First-principles data

formula; symmetry; case; method; remark; lowest optical phonon at the zone centre (negative if imaginary) [cm⁻¹]
cubic BaSrZnWO₆; F4̄3m, #216; -; r²SCAN; -; -66.39
perovskite Ti₃AlC; -; (001) in-plane biaxial strain of +2.4%; WC; -; 217.9
tetragonal Ti₂Pt₂NiCuAl₂; P4̄m2, #115; under 5 GPa pressure; r²SCAN; -; 35.76
MgPd2In3; P6/mmm; -; r²SCAN; doubtful: two programs disagree under PBEsol; -59.68
WIrGe; F-43m; -; HSE; -; 181.6
BaCdGa; P63/mmc; -; HSE; -; 26.01
tetragonal nickel oxide; P4₂/mmc, #131; -; HSE; -; 236.9
tetragonal Zr₄Al; I4/m, #87; -; SevenNet-0 (machine-learned potential); -; 87.58